Simulation summary

Calculations on the (100) surface of Sr2Sb2Te [I4/mmm] (4.3 Å film) with DFT (r2SCAN) yield an E_surf of 0.33 J/m². With DFT (LDA), we obtain for a neutral Sb monovacancy (site 2 of 5) in Ga6PSb5 [Pm] (24-atom supercell, elemental reference states) (remark: doubtful: it includes the strain energy of another functional's geometry) a formation energy of 2.76 eV.